{"compound": "ordered Hf0.5Zr0.5O2", "space_group": "Pc, #7", "system": "La–Sc complex (La(Zr)–Sc(Hf)), ordered phase of the alloy, minimum-energy defect configuration at each q", "method": "HSE06", "remark": "not checked against measurements", "formation energy change ΔE_form of the defect in charge state 0 for a -1.5% hydrostatic change in cell volume [meV]": 267, "formation energy change ΔE_form of the defect in charge state 0 for a +1.5% hydrostatic change in cell volume [meV]": -262, "change in defect formation energy at -2% biaxial strain in the (001) plane for charge state 0 [meV]": 375, "change in defect formation energy at +2% biaxial strain in the (001) plane for charge state 0 [meV]": -356, "formation energy change ΔE_form of the defect in charge state 0 (uniaxial stress ∥ [100], -1% strain) [meV]": 75, "formation energy change ΔE_form of the defect in charge state 0 (uniaxial stress ∥ [100], +1% strain) [meV]": -73}
{"compound": "ZnSe", "system": "vacancy–H complex (V(Zn)–H(i)), lowest-energy configuration for each charge state", "method": "HSE06", "remark": "not checked against measurements", "formation energy relative to the unstrained crystal at -1.5% hydrostatic volume strain, charge -1, Fermi energy at the valence band edge [meV]": -40, "formation energy relative to the unstrained crystal at +1.5% hydrostatic volume strain, charge -1, Fermi energy at the valence band edge [meV]": 27, "ΔEf at -2% biaxial strain in the (001) plane, lowest-energy defect orientation, q = -1, EF = E_VBM [meV]": -119, "ΔEf at +2% biaxial strain in the (001) plane, lowest-energy defect orientation, q = -1, EF = E_VBM [meV]": -80, "change in defect formation energy at -1% strain under uniaxial stress along [110] for charge state -1, most favorable orientation, Fermi level at the VBM [meV]": -63, "change in defect formation energy at +1% strain under uniaxial stress along [110] for charge state -1, most favorable orientation, Fermi level at the VBM [meV]": -24}
{"compound": "bixbyite In2O3", "space_group": "Ia-3, #206", "system": "N–Zr complex (N(O)–Zr(In)), lowest-energy configuration for each charge state", "method": "HSE06", "remark": "not checked against measurements", "formation energy change ΔE_form of the defect in charge state 0 for a -1.5% hydrostatic change in cell volume [meV]": 17, "formation energy change ΔE_form of the defect in charge state 0 for a +1.5% hydrostatic change in cell volume [meV]": -15, "strain-induced change in formation energy of the defect in charge state 0, most favourable orientation, (001) biaxial strain of -2% [meV]": 6, "strain-induced change in formation energy of the defect in charge state 0, most favourable orientation, (001) biaxial strain of +2% [meV]": -44, "change in defect formation energy at -1% strain under uniaxial stress along [110] for charge state 0, most favorable orientation [meV]": -1, "change in defect formation energy at +1% strain under uniaxial stress along [110] for charge state 0, most favorable orientation [meV]": -14}
{"compound": "AlN", "system": "B–Hf complex (B(Al)–Hf(Al)), lowest-energy configuration for each charge state", "method": "HSE06", "remark": "not checked against measurements", "formation energy relative to the unstrained crystal at -1.5% hydrostatic volume strain, charge +1, Fermi energy at the valence band edge [meV]": -51, "formation energy relative to the unstrained crystal at +1.5% hydrostatic volume strain, charge +1, Fermi energy at the valence band edge [meV]": 50, "change in defect formation energy at -2% biaxial strain in the (001) plane for charge state +1, with the Fermi level at the VBM [meV]": -186, "change in defect formation energy at +2% biaxial strain in the (001) plane for charge state +1, with the Fermi level at the VBM [meV]": 152, "change in defect formation energy at -1% strain under uniaxial stress along [100] for charge state +1, most favorable orientation, Fermi level at the VBM [meV]": -44, "change in defect formation energy at +1% strain under uniaxial stress along [100] for charge state +1, most favorable orientation, Fermi level at the VBM [meV]": 18}
{"compound": "4H-SiC", "space_group": "P63mc", "system": "Mg on Si's site next to vanadium (V, which isn't a vacancy) on Si's site, in its lowest form at each charge", "method": "HSE06", "remark": "not checked against measurements", "formation energy change ΔE_form of the defect in charge state 0 for a -1.5% hydrostatic change in cell volume [meV]": 204, "formation energy change ΔE_form of the defect in charge state 0 for a +1.5% hydrostatic change in cell volume [meV]": -202, "change in defect formation energy at -2% biaxial strain in the (001) plane for charge state 0 [meV]": 461, "change in defect formation energy at +2% biaxial strain in the (001) plane for charge state 0 [meV]": -532, "change in defect formation energy at -1% strain under uniaxial stress along [100] for charge state 0, most favorable orientation [meV]": 57, "change in defect formation energy at +1% strain under uniaxial stress along [100] for charge state 0, most favorable orientation [meV]": -159}
{"compound": "diamond-cubic Ge", "space_group": "Fd-3m", "system": "P on Ge's site next to a vacancy of Ge, in its lowest form at each charge", "method": "HSE06", "formation energy change ΔE_form of the defect in charge state 0 for a -1.5% hydrostatic change in cell volume [meV]": -152, "formation energy change ΔE_form of the defect in charge state 0 for a +1.5% hydrostatic change in cell volume [meV]": 128, "strain-induced change in formation energy of the defect in charge state 0, most favourable orientation, (001) biaxial strain of -2% [meV]": -487, "strain-induced change in formation energy of the defect in charge state 0, most favourable orientation, (001) biaxial strain of +2% [meV]": 100, "change in defect formation energy at -1% strain under uniaxial stress along [110] for charge state 0, most favorable orientation [meV]": -200, "change in defect formation energy at +1% strain under uniaxial stress along [110] for charge state 0, most favorable orientation [meV]": -8}
{"compound": "Si2N2O", "space_group": "Cmc21", "system": "B on Si's site next to N on O's site, in its lowest form at each charge", "method": "HSE06", "remark": "the supercell may bias an open shell's anisotropy; not checked against measurements", "formation energy relative to the unstrained crystal at -1.5% hydrostatic volume strain, charge -1, Fermi energy at the valence band edge [meV]": -47, "formation energy relative to the unstrained crystal at +1.5% hydrostatic volume strain, charge -1, Fermi energy at the valence band edge [meV]": 64, "change in defect formation energy at -2% biaxial strain in the (001) plane for charge state -1, with the Fermi level at the VBM [meV]": -12, "change in defect formation energy at +2% biaxial strain in the (001) plane for charge state -1, with the Fermi level at the VBM [meV]": 137, "ΔEf (q = -1, EF = E_VBM) at -1% strain under uniaxial stress along [100] [meV]": 4, "ΔEf (q = -1, EF = E_VBM) at +1% strain under uniaxial stress along [100] [meV]": -5}
{"compound": "cubic BAs", "space_group": "F-43m, #216", "system": "Cr on the B site, lowest-energy configuration for each charge state", "method": "HSE06", "remark": "not checked against measurements", "formation energy relative to the unstrained crystal at -1.5% hydrostatic volume strain, charge +1, Fermi energy at the valence band edge [meV]": 220, "formation energy relative to the unstrained crystal at +1.5% hydrostatic volume strain, charge +1, Fermi energy at the valence band edge [meV]": -214, "ΔEf at -2% biaxial strain in the (001) plane, lowest-energy defect orientation, q = +1, EF = E_VBM [meV]": 528, "change in defect formation energy at -1% strain under uniaxial stress along [110] for charge state +1, most favorable orientation, Fermi level at the VBM [meV]": 174, "change in defect formation energy at +1% strain under uniaxial stress along [110] for charge state +1, most favorable orientation, Fermi level at the VBM [meV]": -65}
{"compound": "o-HfO2", "space_group": "Pca2_1, #29", "system": "Mg–Zr complex (Mg(Hf)–Zr(Hf)), lowest-energy configuration for each charge state", "method": "HSE06", "remark": "not checked against measurements", "formation energy change ΔE_form of the defect in charge state 0 for a -1.5% hydrostatic change in cell volume [meV]": 58, "formation energy change ΔE_form of the defect in charge state 0 for a +1.5% hydrostatic change in cell volume [meV]": -67, "change in defect formation energy at -2% biaxial strain in the (001) plane for charge state 0 [meV]": -70, "change in defect formation energy at +2% biaxial strain in the (001) plane for charge state 0 [meV]": -1, "formation energy change ΔE_form of the defect in charge state 0 (uniaxial stress ∥ [100], -1% strain) [meV]": -54, "formation energy change ΔE_form of the defect in charge state 0 (uniaxial stress ∥ [100], +1% strain) [meV]": 47}
{"compound": "zinc-blende ZnS", "space_group": "F-43m, #216", "system": "Cl–vacancy complex (Cl(S)–V(S)), lowest-energy configuration for each charge state", "method": "HSE06", "remark": "the pair may not be bound; not checked against measurements", "formation energy relative to the unstrained crystal at -1.5% hydrostatic volume strain, charge +3, Fermi energy at the valence band edge [meV]": 240, "formation energy relative to the unstrained crystal at +1.5% hydrostatic volume strain, charge +3, Fermi energy at the valence band edge [meV]": -243, "ΔEf at -2% biaxial strain in the (001) plane, lowest-energy defect orientation, q = +3, EF = E_VBM [meV]": 399, "ΔEf at +2% biaxial strain in the (001) plane, lowest-energy defect orientation, q = +3, EF = E_VBM [meV]": -10, "change in defect formation energy at -1% strain under uniaxial stress along [110] for charge state +3, most favorable orientation, Fermi level at the VBM [meV]": 186, "change in defect formation energy at +1% strain under uniaxial stress along [110] for charge state +3, most favorable orientation, Fermi level at the VBM [meV]": 1}
{"compound": "GaN", "system": "Li–H complex (Li(Ga)–H(i)), lowest-energy configuration for each charge state", "method": "HSE06", "remark": "not checked against measurements", "formation energy relative to the unstrained crystal at -1.5% hydrostatic volume strain, charge -1, Fermi energy at the valence band edge [meV]": 68, "formation energy relative to the unstrained crystal at +1.5% hydrostatic volume strain, charge -1, Fermi energy at the valence band edge [meV]": -75, "change in defect formation energy at -2% biaxial strain in the (001) plane for charge state -1, with the Fermi level at the VBM [meV]": 46, "change in defect formation energy at +2% biaxial strain in the (001) plane for charge state -1, with the Fermi level at the VBM [meV]": -240, "change in defect formation energy at -1% strain under uniaxial stress along [100] for charge state -1, most favorable orientation, Fermi level at the VBM [meV]": -28, "change in defect formation energy at +1% strain under uniaxial stress along [100] for charge state -1, most favorable orientation, Fermi level at the VBM [meV]": -52}
{"compound": "monoclinic ZrO2", "space_group": "P2_1/c, #14", "system": "Nb–vacancy complex (Nb(Zr)–V(Zr)), lowest-energy configuration for each charge state", "method": "HSE06", "remark": "the supercell may bias an open shell's anisotropy; not checked against measurements", "formation energy relative to the unstrained crystal at -1.5% hydrostatic volume strain, charge -4, Fermi energy at the valence band edge [meV]": 145, "formation energy relative to the unstrained crystal at +1.5% hydrostatic volume strain, charge -4, Fermi energy at the valence band edge [meV]": -108, "change in defect formation energy at -2% biaxial strain in the (001) plane for charge state -4, with the Fermi level at the VBM [meV]": 590, "change in defect formation energy at +2% biaxial strain in the (001) plane for charge state -4, with the Fermi level at the VBM [meV]": -516, "ΔEf (q = -4, EF = E_VBM) at -1% strain under uniaxial stress along [100] [meV]": 168, "ΔEf (q = -4, EF = E_VBM) at +1% strain under uniaxial stress along [100] [meV]": -178}
{"compound": "monoclinic Ga2O3", "system": "In–vacancy complex (In(Ga)–V(O)), lowest-energy configuration for each charge state", "method": "HSE06", "remark": "the pair may not be bound; not checked against measurements", "formation energy relative to the unstrained crystal at -1.5% hydrostatic volume strain, charge +2, Fermi energy at the valence band edge [meV]": 205, "formation energy relative to the unstrained crystal at +1.5% hydrostatic volume strain, charge +2, Fermi energy at the valence band edge [meV]": -213, "change in defect formation energy at -2% biaxial strain in the (001) plane for charge state +2, with the Fermi level at the VBM [meV]": 251, "change in defect formation energy at +2% biaxial strain in the (001) plane for charge state +2, with the Fermi level at the VBM [meV]": -164, "ΔEf (q = +2, EF = E_VBM) at -1% strain under uniaxial stress along [100] [meV]": -15, "ΔEf (q = +2, EF = E_VBM) at +1% strain under uniaxial stress along [100] [meV]": 10}
{"compound": "quartz (SiO2)", "space_group": "P3_221, #154", "system": "Mg–S complex (Mg(Si)–S(O)), lowest-energy configuration for each charge state", "method": "HSE06", "remark": "not checked against measurements", "formation energy change ΔE_form of the defect in charge state 0 for a -1.5% hydrostatic change in cell volume [meV]": 27, "formation energy change ΔE_form of the defect in charge state 0 for a +1.5% hydrostatic change in cell volume [meV]": -18, "change in defect formation energy at -2% biaxial strain in the (001) plane for charge state 0 [meV]": -1, "change in defect formation energy at +2% biaxial strain in the (001) plane for charge state 0 [meV]": 65, "change in defect formation energy at -1% strain under uniaxial stress along [100] for charge state 0, most favorable orientation [meV]": -60, "change in defect formation energy at +1% strain under uniaxial stress along [100] for charge state 0, most favorable orientation [meV]": -79}
{"compound": "diamond cubic Si", "space_group": "Fd-3m", "system": "Al on Si's site next to Sb on Si's site, in its lowest form at each charge", "method": "HSE06", "formation energy change ΔE_form of the defect in charge state 0 for a -1.5% hydrostatic change in cell volume [meV]": 151, "formation energy change ΔE_form of the defect in charge state 0 for a +1.5% hydrostatic change in cell volume [meV]": -147, "strain-induced change in formation energy of the defect in charge state 0, most favourable orientation, (001) biaxial strain of -2% [meV]": 248, "strain-induced change in formation energy of the defect in charge state 0, most favourable orientation, (001) biaxial strain of +2% [meV]": -251, "change in defect formation energy at -1% strain under uniaxial stress along [110] for charge state 0, most favorable orientation [meV]": 54, "change in defect formation energy at +1% strain under uniaxial stress along [110] for charge state 0, most favorable orientation [meV]": -62}
{"compound": "BN", "space_group": "F-43m, #216", "system": "Be–vacancy complex (Be(B)–V(N)), lowest-energy configuration for each charge state", "method": "HSE06", "remark": "not checked against measurements", "formation energy relative to the unstrained crystal at -1.5% hydrostatic volume strain, charge +2, Fermi energy at the valence band edge [meV]": 230, "formation energy relative to the unstrained crystal at +1.5% hydrostatic volume strain, charge +2, Fermi energy at the valence band edge [meV]": -235, "ΔEf at -2% biaxial strain in the (001) plane, lowest-energy defect orientation, q = +2, EF = E_VBM [meV]": 613, "ΔEf at +2% biaxial strain in the (001) plane, lowest-energy defect orientation, q = +2, EF = E_VBM [meV]": -190, "change in defect formation energy at -1% strain under uniaxial stress along [110] for charge state +2, most favorable orientation, Fermi level at the VBM [meV]": 182, "change in defect formation energy at +1% strain under uniaxial stress along [110] for charge state +2, most favorable orientation, Fermi level at the VBM [meV]": -75}